Sn2Cd2SeTe3 (Cmmm) | DFT (r2SCAN) | calculated density 6.669 g/cm^3 | average nearest-neighbor distance ⟨d_NN⟩ 3.033 Å | lattice parameter a 8.623 Å | b-axis length 12.36 Å | lattice constant c 4.318 Å | average distance from the Cd site to its 6 nearest neighbors 3.064 Å
La6UO12 (R-3), +0.5% biaxial strain in the (0001) plane | PET-MAD-S 1.6+D3(BJ) (machine-learned potential) | E_strain 0.570 meV/atom | mean biaxial stress (tension positive) 1.103 GPa
InAl2Sb3 (Imm2) | DFT (r2SCAN) | average volume per atom 31.3 Å³ per atom
C3H3BrN2O3 (P21/m) | rVV10 | average volume per atom 11.7 Å³ per atom
Y3ScO6 (R3), -1.6% uniaxial strain along [0001] | hybrid DFT (HSE06) | average volume per atom 13.6 Å³ per atom
Li7Nb12N24 (P-1), on the lattice of Li7Nb12O24 | hybrid DFT (HSE06) | calculated bandgap 0.00 eV
Zr10CrW (P-1), +1.6% biaxial strain in the (001) plane | DFT-PBEsol | DOS within ~0.4 eV of E_F 1.380 states/eV per atom | E_strain 5.099 meV/atom | mean biaxial stress (tension positive) 2.356 GPa
GdLi2Au3 (P4/mmm) | SevenNet-l3i5 (machine-learned potential) (remark: without LO-TO splitting) | maximum zone-center phonon frequency (no LO-TO splitting) 349 cm^-1